First-principles data

Ag3In in P63/mmc | HSE06 hybrid DFT (remark: doubtful: it includes the strain energy of another functional's geometry) | E_form -0.08 eV/atom
Ca2Pd6As3 in P-62m, (10-10) surface, 18.9 Å film | r2SCAN meta-GGA | mean nearest-neighbour distance 2.549 angstrom | film thickness measured between the outermost atomic centers 17.63 angstrom | smallest interatomic separation 2.439 angstrom
Ru2Co in P-3m1 | r2SCAN meta-GGA | theoretical E_gap 0.00 eV
FeCoGaSi in F-43m, (110) surface, d_slab = 7.9 Å | PET-OMat-S (machine-learned potential) | specific surface energy 1.32 J m-2
ordered Sr0.5Ca0.5Cu2Al3 in P6/mmm | PET-OMAD-S (machine-learned potential) | mean atomic volume 17.2 Å³ per atom
NbV4Fe5 in P4/mmm, Ru substituting for Fe (14-fold site), 1 in 20 | PET-OMat-S (machine-learned potential) | substitution energy -0.13 eV
ZrAuCu in P-6m2, Cd substituting for Cu, 1 in 12 | PET-OMat-S (machine-learned potential) | substitution energy 0.32 eV
CrRh2 in Cmcm, (010) surface, d_slab = 6.8 Å | r2SCAN meta-GGA | work function Φ 4.97 eV
ordered AlP0.2As0.2Sb0.6 in Imm2, (010) surface, d_slab = 4.2 Å | SOGGA | electron affinity 3.82 eV
ordered Hf0.5Zr0.25Ti0.25N in P4/mmm, Pb_Zr center, on 1 of 4 sublattice sites | HSE06 hybrid DFT | substitution energy 8.39 eV
Sc2HfIn3 in P4/mmm, (101) surface, d_slab = 6.1 Å | rev-vdW-DF2 | theoretical E_gap 0.00 eV
BaAgAuF12 in Pmm2 | HSE06+D3 | theoretical E_gap 2.73 eV
rutile HfO2 in P42/mnm, neutral Hf vacancy, 24-atom cell | r2SCAN meta-GGA (remark: doubtful: two programs disagree under PBEsol) | theoretical largest energy gap near the Fermi level 3.782 eV; vs expt.: undoped HfO2 (amorphous): band gap = 5.7 eV (electron energy loss spectroscopy)
Sc3GaN4 in C2/m, neutral Ga vacancy, 32-atom cell | HSE06 hybrid DFT (remark: doubtful: the moment doesn't fit the electron count, so bands are partly filled on this k-mesh) | theoretical largest energy gap near the Fermi level 1.310 eV | theoretical highest occupied to lowest unoccupied eigenvalue gap 0.000 eV | net spin magnetic moment per cell 2.25 μB | highest spin moment of any atom 0.352 μB
Y2PtNiC in P4/mmm, neutral Ni vacancy, 30-atom cell, from the pure elements | DFT-LDA (remark: doubtful: it includes the strain energy of another functional's geometry) | defect formation enthalpy ΔHf 3.34 eV
LaPd5Ge2 in C2/m | r2SCAN meta-GGA | mass density 9.559 g/cm3 | mean nearest-neighbour distance 2.532 angstrom | mean interatomic distance between lanthanum and its 12 nearest neighbouring atoms 3.278 angstrom
Sn2S3Se in Cm, sheet, 2 layers | HSE06@PBE | theoretical Eg (direct) 1.826 eV
GaAlNP in P3m1 | DFT (PBEsol) | mean atomic volume 15.4 Å³ per atom
Cs2Ga3 in I4/mmm, (101) surface, d_slab = 17.3 Å | HSE06 hybrid DFT | theoretical E_gap 0.00 eV
MnCo2 in Cmcm | PBEsol+SOC | density of states within about 0.2 eV of the Fermi energy 1.192 states/eV per atom
BaAu2 in I4_1/amd | N12 (remark: doubtful: it includes the strain energy of another functional's geometry) | E_form -0.54 eV/atom
LaNiCu2 in P-1, (001) surface, d_slab = 12.0 Å | r2SCAN+rVV10 | specific surface energy 1.45 J m-2
CdGeO3 in R-3c | r2SCAN meta-GGA | directionally averaged hole effective mass (harmonic mean) 1.917 m0
FeCo3Ni4 in R3m, (11-20) surface, 6.1 Å film | DFT (PBEsol) | specific surface energy 2.76 J m-2